DFT results

Formula  System  Functional  Remark  Minimum segregation energy over all sites, relative to a substitutional site in bulk RuAl (negative if bound) [eV]
Mn on the Ru site at the coincidence interface between RuAl(110) and O-terminated α-quartz SiO<sub>2</sub>(0001)  one solute atom per 1.26 nm², matched at 10:6 surface cells, rotated by 0°, SiO2 strained by 1.1% and -1%  GGA-PBEsol  not checked against measurements; an idealized interface, with no sites tried inside the SiO2; the partner has distorted; the interface was relaxed in a higher electronic state  -1.17